formula & symmetry & functional & result \\
\hline
β′-LiZr$_{2}$P$_{3}$O$_{12}$ & - & r2SCAN meta-GGA & nearest neighbours (P–O) 1.52 Å; nearest neighbours (Li–O) 1.96 Å; nearest neighbours (Zr–O) 2.01 Å \\
scandium ruthenium carbide (Sc$_{3}$RuC$_{4}$) & Immm & r2SCAN meta-GGA & interband ε2 (3 eV) 14; interband ε2 (5 eV) 8.0 \\
cesium magnesium molybdenum fluoride (CsMgMoF$_{6}$) & Imma & HSE06 hybrid DFT & calculated least direct gap 4.16 eV \\
Hf$_{3}$Pd$_{2}$In$_{3}$ intermetallic & P$\bar{6}$2m & r2SCAN meta-GGA & calculated band gap with spin-orbit coupling 0.00 eV \\